Relaxed structures from a DFT study of NH2 adsorbed on bare RuO2(110)

They can include metastable forms and reference structures, such as a clean host or a free molecule. Learned potentials proposed many of the starting structures, and made any amorphous part.

A slab (H2NO72Ru36, net moment 9.5 μB), relaxed in r2SCAN+rVV10 with the first 36 atoms held:
111
Lattice="11.253 0 0 -4.1649 10.4539 0 0 0 26" pbc="T T F"
O 0 0 5
O 8.683 1.742 5
O 6.114 3.484 5
O 3.544 5.227 5
O 0.975 6.969 5
O -1.594 8.711 5
O 2.367 0.725 6.229
Ru 4.341 0.871 6.229
Ru 9.967 0.871 6.229
O 6.316 1.017 6.229
O -0.202 2.467 6.229
Ru 1.772 2.613 6.229
Ru 7.398 2.613 6.229
O 3.747 2.759 6.229
O 8.481 4.21 6.229
Ru -0.797 4.356 6.229
Ru 4.829 4.356 6.229
O 1.177 4.501 6.229
O 5.911 5.952 6.229
Ru 2.26 6.098 6.229
Ru 7.886 6.098 6.229
O -1.392 6.244 6.229
O 3.342 7.694 6.229
Ru -0.31 7.84 6.229
Ru 5.316 7.84 6.229
O 7.29 7.986 6.229
O 0.773 9.436 6.229
Ru -2.879 9.582 6.229
Ru 2.747 9.582 6.229
O 4.721 9.728 6.229
O 0 0 7.457
O 8.683 1.742 7.457
O 6.114 3.484 7.457
O 3.544 5.227 7.457
O 0.975 6.969 7.457
O -1.594 8.711 7.457
O 4.339 0.873 8.108
O 1.773 2.613 8.105
O -0.799 4.357 8.111
O 7.888 6.097 8.111
O 5.316 7.84 8.105
O 2.749 9.581 8.108
Ru 5.627 0 9.34
Ru 3.053 1.745 9.335
Ru 0.48 3.49 9.336
Ru -2.082 5.227 9.348
Ru 6.609 6.964 9.336
Ru 4.036 8.709 9.336
Ru 0.001 0.001 9.412
O 1.971 0.153 9.369
O 6.708 1.594 9.378
Ru 8.683 1.735 9.406
O -0.596 1.887 9.376
O 4.131 3.34 9.369
Ru 6.107 3.482 9.406
O 8.086 3.627 9.379
O 1.571 5.082 9.377
Ru 3.544 5.227 9.413
O 5.519 5.372 9.376
O -0.997 6.827 9.379
Ru 0.981 6.972 9.406
O 2.958 7.114 9.369
O 7.685 8.567 9.376
Ru -1.594 8.719 9.406
O 0.381 8.86 9.378
O 5.119 10.3 9.369
O 4.338 0.875 10.581
O 1.754 2.626 10.588
O -0.772 4.339 10.572
O 7.861 6.115 10.572
O 5.335 7.828 10.588
O 2.751 9.58 10.581
O 0.001 0 11.342
O 8.671 1.658 11.32
O 6.04 3.441 11.32
O 3.545 5.227 11.342
O 1.049 7.014 11.32
O -1.581 8.796 11.32
O 8.416 4.113 12.235
O -1.327 6.341 12.235
Ru 4.31 0.894 12.438
Ru 1.701 2.662 12.446
Ru 5.388 7.792 12.446
Ru 2.779 9.561 12.438
Ru -0.932 4.448 12.51
Ru 8.021 6.006 12.51
O 2.34 0.782 12.629
O 6.283 0.967 12.62
Ru 7.359 2.554 12.586
O 3.684 2.764 12.629
O 3.405 7.69 12.629
Ru -0.269 7.901 12.586
O 0.807 9.487 12.62
O 4.749 9.673 12.629
Ru 9.968 0.869 12.662
O -0.262 2.546 12.677
Ru 4.828 4.355 12.662
O 1.083 4.529 12.676
O 6.006 5.925 12.677
Ru 2.262 6.1 12.662
O 7.351 7.909 12.676
Ru -2.879 9.585 12.662
O 8.653 1.734 13.739
O 6.117 3.453 13.739
O 0.971 7.002 13.739
O -1.564 8.72 13.739
O 0.001 0 13.784
O 3.544 5.227 13.783
N -2.083 5.228 14.234
H 8.703 4.539 14.818
H -1.617 5.917 14.818

A slab (H2NO72Ru36, net moment 5.9 μB), relaxed in rev-vdW-DF2 with the first 36 atoms held:
111
Lattice="11.316 0 0 -4.1882 10.5124 0 0 0 26.1456" pbc="T T F"
O 0 0 5.028
O 8.732 1.752 5.028
O 6.148 3.503 5.028
O 3.564 5.256 5.028
O 0.981 7.008 5.028
O -1.603 8.76 5.028
O 2.38 0.729 6.264
Ru 4.365 0.876 6.264
Ru 10.023 0.876 6.264
O 6.351 1.023 6.264
O -0.203 2.481 6.264
Ru 1.782 2.628 6.264
Ru 7.439 2.628 6.264
O 3.768 2.775 6.264
O 8.528 4.234 6.264
Ru -0.802 4.38 6.264
Ru 4.856 4.38 6.264
O 1.184 4.526 6.264
O 5.944 5.985 6.264
Ru 2.273 6.132 6.264
Ru 7.93 6.132 6.264
O -1.4 6.279 6.264
O 3.361 7.737 6.264
Ru -0.312 7.884 6.264
Ru 5.346 7.884 6.264
O 7.331 8.031 6.264
O 0.777 9.489 6.264
Ru -2.895 9.636 6.264
Ru 2.762 9.636 6.264
O 4.747 9.783 6.264
O 0 0 7.499
O 8.732 1.752 7.499
O 6.148 3.503 7.499
O 3.564 5.256 7.499
O 0.981 7.008 7.499
O -1.603 8.76 7.499
O 4.367 0.875 8.157
O 1.78 2.629 8.155
O -0.802 4.38 8.157
O 7.932 6.13 8.154
O 5.345 7.885 8.158
O 2.762 9.636 8.163
O 1.98 0.139 9.426
O 6.754 1.609 9.434
Ru 3.074 1.752 9.361
O -0.603 1.89 9.431
O 4.167 3.365 9.426
Ru 0.491 3.503 9.371
O 8.127 3.643 9.431
O 1.584 5.116 9.432
Ru -2.095 5.256 9.371
O 5.545 5.394 9.426
O -1.001 6.869 9.432
Ru 6.638 7.007 9.361
O 2.958 7.15 9.434
O 7.732 8.62 9.426
Ru 4.038 8.77 9.385
O 0.38 8.898 9.434
O 5.144 10.374 9.434
Ru 1.485 10.501 9.385
Ru 11.315 -0.001 9.458
Ru 8.732 1.752 9.459
Ru 6.148 3.503 9.458
Ru 3.564 5.256 9.458
Ru 0.98 7.007 9.459
Ru -1.603 8.76 9.458
O 4.37 0.872 10.577
O 1.783 2.627 10.6
O -0.802 4.379 10.596
O 7.929 6.132 10.6
O 5.341 7.887 10.577
O 2.761 9.635 10.663
O 8.732 1.751 11.391
O 6.145 3.503 11.391
O 3.567 5.256 11.391
O 0.98 7.008 11.391
O -1.605 8.763 11.391
O -4.187 10.508 11.391
Ru 4.359 0.88 12.443
Ru 5.353 7.879 12.443
Ru 1.779 2.63 12.479
Ru -0.802 4.379 12.469
Ru 7.933 6.129 12.479
O 2.396 0.754 12.625
O 6.312 1.019 12.612
O -0.191 2.504 12.623
O 3.75 2.75 12.624
O 8.545 4.253 12.623
O 1.166 4.506 12.623
O 5.962 6.009 12.625
O -1.414 6.255 12.623
O 3.399 7.741 12.614
O 7.315 8.005 12.624
O 0.765 9.527 12.614
Ru 2.762 9.636 12.645
O 4.758 9.745 12.612
Ru 10.023 0.869 12.695
Ru 7.434 2.624 12.695
Ru 4.856 4.379 12.709
Ru 2.278 6.135 12.695
Ru -0.311 7.89 12.695
Ru -2.896 9.636 12.709
O 0.01 0.011 13.803
O 8.729 1.747 13.782
O 6.155 3.517 13.803
O 3.556 5.241 13.803
O 0.982 7.011 13.782
O -1.615 8.747 13.803
N 2.766 9.641 14.543
H 3.475 9.176 15.115
H 2.065 10.116 15.117

A slab (H2NO72Ru36, net moment 8.3 μB), relaxed in vdW-DF2 with the first 36 atoms held:
111
Lattice="11.6063 0 0 -4.2956 10.7821 0 0 0 26.8164" pbc="T T F"
O 0 0 5.157
O 8.956 1.797 5.157
O 6.306 3.593 5.157
O 3.655 5.391 5.157
O 1.006 7.188 5.157
O -1.644 8.985 5.157
O 2.441 0.748 6.425
Ru 4.477 0.898 6.425
Ru 10.28 0.898 6.425
O 6.514 1.049 6.425
O -0.208 2.545 6.425
Ru 1.828 2.695 6.425
Ru 7.63 2.695 6.425
O 3.865 2.846 6.425
O 8.747 4.342 6.425
Ru -0.822 4.493 6.425
Ru 4.981 4.493 6.425
O 1.214 4.642 6.425
O 6.097 6.139 6.425
Ru 2.331 6.29 6.425
Ru 8.134 6.29 6.425
O -1.436 6.44 6.425
O 3.447 7.936 6.425
Ru -0.32 8.086 6.425
Ru 5.483 8.086 6.425
O 7.519 8.237 6.425
O 0.797 9.732 6.425
Ru -2.969 9.883 6.425
Ru 2.833 9.883 6.425
O 4.869 10.034 6.425
O 0 0 7.691
O 8.956 1.797 7.691
O 6.306 3.593 7.691
O 3.655 5.391 7.691
O 1.006 7.188 7.691
O -1.644 8.985 7.691
O 4.478 0.898 8.367
O 1.826 2.697 8.365
O -0.822 4.492 8.367
O 8.136 6.288 8.365
O 5.483 8.086 8.367
O 2.833 9.884 8.377
Ru 3.153 1.797 9.607
Ru 0.503 3.594 9.618
Ru -2.148 5.391 9.618
Ru 6.809 7.188 9.607
Ru 4.141 8.996 9.636
Ru 1.525 10.771 9.636
Ru 0 0 9.701
O 2.034 0.146 9.668
O 6.926 1.647 9.678
Ru 8.956 1.797 9.702
O -0.616 1.942 9.674
O 4.272 3.448 9.668
Ru 6.306 3.593 9.701
O 8.338 3.74 9.674
O 1.624 5.245 9.674
Ru 3.656 5.392 9.701
O 5.689 5.537 9.668
O -1.029 7.043 9.674
Ru 1.006 7.188 9.702
O 3.036 7.338 9.678
O 7.928 8.839 9.668
Ru -1.644 8.985 9.701
O 0.393 9.13 9.678
O 5.273 10.637 9.677
O 4.483 0.895 10.863
O 1.829 2.695 10.885
O -0.822 4.492 10.881
O 8.133 6.29 10.885
O 5.479 8.09 10.863
O 2.833 9.884 10.951
O 8.956 1.796 11.679
O 6.304 3.595 11.68
O 3.658 5.39 11.68
O 1.007 7.19 11.679
O -1.647 8.987 11.68
O -4.293 10.78 11.68
Ru 4.471 0.903 12.77
Ru 1.824 2.698 12.806
Ru -0.822 4.493 12.798
Ru 8.138 6.287 12.806
Ru 5.491 8.082 12.77
O 2.461 0.775 12.97
Ru 10.283 0.891 13.024
O 6.47 1.05 12.955
O -0.194 2.568 12.966
Ru 7.624 2.693 13.024
O 3.846 2.819 12.97
O 8.764 4.364 12.966
O 1.198 4.621 12.966
O 6.116 6.166 12.971
Ru 2.338 6.292 13.025
O -1.45 6.417 12.966
O 3.492 7.935 12.956
Ru -0.321 8.094 13.024
O 7.502 8.21 12.97
O 0.779 9.775 12.957
Ru 2.833 9.884 12.985
O 4.887 9.992 12.956
Ru 4.981 4.492 13.051
Ru -2.97 9.884 13.051
O 8.952 1.79 14.129
O 1.01 7.194 14.129
O 0.015 0.005 14.167
O 6.305 3.61 14.166
O 3.657 5.375 14.167
O -1.66 8.98 14.166
N 2.835 9.886 14.918
H 3.538 9.422 15.488
H 2.136 10.355 15.489

A slab (H2NO72Ru36, net moment 7.8 μB), relaxed in RPBE with the first 36 atoms held:
111
Lattice="11.4398 0 0 -4.234 10.6274 0 0 0 26.4316" pbc="T T F"
O 0 0 5.083
O 8.827 1.771 5.083
O 6.216 3.542 5.083
O 3.603 5.314 5.083
O 0.991 7.085 5.083
O -1.621 8.856 5.083
O 2.406 0.737 6.332
Ru 4.413 0.885 6.332
Ru 10.133 0.885 6.332
O 6.421 1.034 6.332
O -0.205 2.508 6.332
Ru 1.801 2.656 6.332
Ru 7.521 2.656 6.332
O 3.809 2.805 6.332
O 8.622 4.28 6.332
Ru -0.81 4.428 6.332
Ru 4.909 4.428 6.332
O 1.196 4.576 6.332
O 6.009 6.051 6.332
Ru 2.297 6.199 6.332
Ru 8.017 6.199 6.332
O -1.415 6.348 6.332
O 3.398 7.822 6.332
Ru -0.315 7.97 6.332
Ru 5.404 7.97 6.332
O 7.411 8.119 6.332
O 0.786 9.593 6.332
Ru -2.927 9.741 6.332
Ru 2.793 9.741 6.332
O 4.799 9.889 6.332
O 0 0 7.581
O 8.827 1.771 7.581
O 6.216 3.542 7.581
O 3.603 5.314 7.581
O 0.991 7.085 7.581
O -1.621 8.856 7.581
O 4.415 0.884 8.246
O 1.8 2.658 8.243
O -0.811 4.428 8.245
O 8.019 6.198 8.243
O 5.403 7.971 8.246
O 2.792 9.742 8.255
O 2.002 0.14 9.533
O 6.829 1.627 9.543
Ru 3.109 1.77 9.466
O -0.61 1.91 9.539
O 4.213 3.402 9.533
Ru 0.496 3.542 9.476
O 8.216 3.682 9.539
O 1.603 5.173 9.539
Ru -2.118 5.314 9.476
O 5.605 5.454 9.533
O -1.011 6.946 9.539
Ru 6.71 7.085 9.466
O 2.99 7.228 9.543
O 7.817 8.716 9.533
Ru 4.08 8.868 9.496
O 0.385 8.995 9.543
O 5.2 10.489 9.543
Ru 1.504 10.615 9.496
Ru 0 0 9.567
Ru 8.828 1.771 9.569
Ru 6.216 3.542 9.567
Ru 3.603 5.314 9.567
Ru 0.991 7.085 9.569
Ru -1.621 8.856 9.567
O 4.42 0.881 10.703
O 1.803 2.656 10.723
O -0.811 4.428 10.719
O 8.015 6.2 10.723
O 5.399 7.974 10.703
O 2.792 9.741 10.794
O 8.827 1.77 11.523
O 6.214 3.542 11.523
O 3.605 5.314 11.523
O 0.992 7.086 11.523
O -1.622 8.858 11.523
O -4.233 10.625 11.523
Ru 4.408 0.89 12.581
Ru 1.799 2.658 12.614
Ru -0.811 4.428 12.606
Ru 8.02 6.197 12.614
Ru 5.411 7.966 12.581
O 2.427 0.766 12.788
Ru 10.137 0.878 12.846
O 6.376 1.03 12.78
O -0.188 2.536 12.781
Ru 7.513 2.656 12.846
O 3.789 2.776 12.788
O 8.641 4.306 12.781
O 1.177 4.55 12.781
O 6.029 6.08 12.788
Ru 2.305 6.199 12.846
O -1.433 6.32 12.781
O 3.442 7.826 12.78
Ru -0.318 7.978 12.846
O 7.392 8.09 12.788
O 0.772 9.636 12.78
Ru 2.792 9.742 12.815
O 4.813 9.847 12.779
Ru 4.909 4.428 12.873
Ru -2.928 9.742 12.873
O 8.829 1.772 13.928
O 0.99 7.083 13.928
O 0.016 0.009 13.971
O 6.218 3.561 13.971
O 3.601 5.295 13.971
O -1.638 8.847 13.971
N 2.794 9.744 14.726
H 3.493 9.271 15.3
H 2.099 10.221 15.3
